Calculated properties

compound; space group; system; functional; result
triclinic HKSe3(001) surface; P-1; 18.9 Å thick; hybrid DFT (HSE06); calculated band gap 1.73 eV
rhombohedral In4Rh3; R-3m; -; DFT-PBEsol; "elastic constant C33 223.0 GPa; elastic constant C44 47.56 GPa; Poisson's ratio (Hill average) 0.329; longitudinal speed of sound in a polycrystal 4.599 km/s; transverse speed of sound in a polycrystal 2.323 km/s; elastic Debye temperature 295.8 K"
monoclinic As2GaIn5N4; Cm; Ga_i^{×}, 24-atom host supercell, chemical potentials taken from the elemental phases; PET-OMAD-S (machine-learned potential); defect formation energy 2.09 eV
PbGe2F6; C2/m; (010) surface, 13.9 Å film; DFT (r2SCAN); surface energy 0.05 J/m²
Y8FeGa2; C2/m; (110) surface, 14.3 Å film; DFT-PBEsol; density of states within about 0.2 eV of the Fermi level 1.090 states/eV per atom
orthorhombic CuV5(010) surface; Cmmm; 18.0 Å thick; BEEF-vdW; work function 4.88 eV
orthorhombic SbSe4Sn2(100) surface; Fdd2; 3.5 Å thick; rMS-RPBEl; density of states within about 0.2 eV of the Fermi level 0.371 states/eV per atom
MgFe4Sn6; I-42m; (100) surface, 9.8 Å film; r2SCAN+rVV10; "density of states within about 0.2 eV of the Fermi level 0.443 states/eV per atom; largest spin moment on one atom 2.893 μB"
cubic Al4Fe7Ge6; Im-3m; Si_Al, 1 in every 8 substituted; PBEsol+DMFT; "largest lasting moment of a d shell in the paramagnet 1.100 μB; largest instantaneous moment of a d shell 1.927 μB"
orthorhombic F4Pd(100) surface; Fdd2; 13.8 Å thick; DFT (r2SCAN); calculated band gap 0.17 eV
tetragonal BaPtSn3; I4mm; Sb_Sn (8-fold site), 1 in every 15 substituted; DFT (r2SCAN); substitution energy -0.01 eV
hexagonal CoFe; P-6m2; -; PBEsol+DMFT; "largest lasting moment of a d shell in the paramagnet 1.559 μB; largest instantaneous moment of a d shell 2.296 μB"
tetragonal FeZn(110) surface; P4/mmm; 5.4 Å thick; DFT-PBEsol; calculated band gap 0.00 eV
tetragonal PdSc2Zr(110) surface; P4/mmm; 7.0 Å thick; DFT (r2SCAN); work function 3.43 eV
cubic Ni3Ti5; Im-3m; -; EAM (force field); "longitudinal speed of sound in a polycrystal 5.403 km/s; transverse speed of sound in a polycrystal 2.461 km/s; elastic Debye temperature 333.8 K"
β-PbO2; P42/mnm; (100) surface, 12.5 Å film; rVV10; electron affinity 7.51 eV